DFT results

Formula  Symmetry  Functional  Remark  Formation energy [eV/atom]
In$_{3}$Ga$_{3}$AlAs$_{7}$  R3m, no. 160  AM05  doubtful: it includes the strain energy of another functional's geometry  -0.26
ordered MgS$_{0.5}$Te$_{0.5}$  I$\bar{4}$2d, no. 122  DFT (PBEsol)  -  -1.09
Mg4S2SeTe  I-42m  MACE-MPA-0 (machine-learned potential)  -  -1.22
CaCoRuGe$_{2}$  I$\bar{4}$m2, no. 119  hybrid DFT (HSE06)  -  -0.42
La$_{2}$RuPd  Amm2, no. 38  hybrid DFT (HSE06)  -  -0.59
Ti3O  R-3c  r2SCAN+D3(BJ)-ATM  -  -1.55
YTeH  P$\bar{6}$m2, no. 187  MS-PBEl  -  -1.21
In8NP7  P-4m2  DFT (PBEsol)  -  -0.14
Y2Ru3Ni  R-3m  DFT (LDA)  -  -0.34
Al7As2Sb5  R3m  DFT (PBEsol)  -  -0.18
CdIn$_{2}$SiO$_{6}$  R$\bar{3}$, no. 148  DFT (PBEsol)  -  -1.77
tungsten titanium niobium carbide (WTiNb₂C₄)  Pmm2, #25  MS2  doubtful: it includes the strain energy of another functional's geometry  -0.11
ordered In$_{0.2}$Ga$_{0.2}$Al$_{0.6}$As  R3m, no. 160  PET-MAD-S 1.6 (machine-learned potential)  -  -0.52
VMo$_{2}$P$_{3}$  R32, no. 155  DFT (r2SCAN)  -  -0.76
Y$_{4}$RuAg$_{3}$  P4/mmm, no. 123  hybrid DFT (HSE06)  -  -0.40
Ti$_{3}$Bi  P6$_{3}$/mmc, no. 194  DFT (r2SCAN)  -  -0.13
Li$_{2}$PbBr$_{4}$  C2/m, no. 12  LAK  doubtful: it includes the strain energy of another functional's geometry  -1.61
BaZrN$_{2}$  I$\bar{4}$2d, no. 122  MACE-MPA-0+D3(BJ) (machine-learned potential)  -  -1.29
Mg$_{5}$InGa  P4/mmm, no. 123  r2SCAN+D3(BJ)  -  -0.08
Te$_{4}$Sb$_{3}$AsSe$_{2}$  Cm, no. 8  PET-OMat-S+D3(BJ) (machine-learned potential)  -  -0.16
ordered In$_{0.25}$Ga$_{0.75}$P$_{0.75}$As$_{0.25}$  P3m1, no. 156  hybrid DFT (HSE06)  -  -0.42
ordered LiBaSb$_{0.5}$As$_{0.5}$  P$\bar{6}$m2, no. 187  DFT (LDA)  -  -0.99
SrTi$_{2}$Pt$_{2}$  I4/mmm, no. 139  MS1  doubtful: it includes the strain energy of another functional's geometry  -0.79
Ta2Os  P-3m1  SCAN  doubtful: it includes the strain energy of another functional's geometry  -0.41